Formula & Case & Method & Remark & Zinc-67 quadrupolar coupling magnitude C_Q averaged across 10 sites where the atom is zinc [MHz] & ⁶⁷Zn NMR quadrupolar coupling magnitude abs(C_Q), lowest of 10 Zn sites [MHz] & Maximum magnitude of the ⁶⁷Zn quadrupolar coupling constant C_Q over 10 sites where that atom is Zn [MHz] & Standard deviation (1σ) of the magnitude of the ⁶⁷Zn quadrupolar coupling constant C_Q over 10 Zn sites [MHz] & ⁷¹Ga QCC magnitude (C_Q), avg. of 11 sites where the metal is Ga [MHz] & Lower end of the range of unsigned ⁷¹Ga quadrupole couplings C_Q at 11 such gallium sites [MHz] \\
\hline
amorphous In-Ga-Zn-O (In:Ga:Zn = 2:2:1) & metal atom (of those within 4 Å) whose 1s level changes most at interstitial H (charge +1) & LAK on r2SCAN geometries & such values missed their lab check; a learned potential made the glass; some sites include a lasting rearrangement of the glass & 23.5 & 12.9 & 35.2 & 6.3 & 21.7 & 12.7 \\